Simulation summary

In-Ga-Zn oxide (amorphous, 1:2:1 metal atomic ratio), O atom (bonded to 1 In and 2 Zn; to 1 In, 1 Ga and 2 Zn without the defect; 2.30 Å from the defect) at an O vacancy (charge +2; the missing O was bonded to 1 In, 1 Ga and 1 Zn; nearest metals In at 2.1 Å, Zn at 2.3 Å, Ga at 2.6 Å, Ga at 3.7 Å and Ga at 3.9 Å); r²SCAN (remark: such values missed their lab check; a learned potential made the glass); C_Q(¹⁷O): 6.54 MHz; asymmetry parameter η of the electric field gradient tensor: 0.53
amorphous In2O3, O atom (bonded to 3 In; 3.76 Å from the defect) at interstitial H (charge -1; as H on metal; nearest metals In at 1.9 Å, In at 2.1 Å, In at 2.9 Å, In at 3.3 Å and In at 3.4 Å); HSE06 on r2SCAN geometries (remark: such values missed their lab check; a learned potential made the glass; usually not the lowest form at this charge); C_Q(¹⁷O): 5.26 MHz
In-Ga-Zn oxide (amorphous, 3:2:1 metal atomic ratio), O atom (bonded to 2 In and 2 Ga at 1.87 to 2.59 Å), pristine structure from quench run 6; r²SCAN (remark: such values missed their lab check; a learned potential made the glass); C_Q(¹⁷O): 3.39 MHz; asymmetry parameter η of the electric field gradient tensor: 0.83
amorphous oxide of Ga and Zn in the atomic ratio 2:1, O atom (bonded to 3 Ga at 1.82 to 1.99 Å), pristine structure from quench run 3; HSE06 on r2SCAN geometries (remark: such values missed their lab check; a learned potential made the glass); C_Q(¹⁷O): 5.72 MHz